Simulation summary

compound	space group	theory	volume [Å^3/atom]
GaAlN2	P3m1	GGA-PBEsol	10.9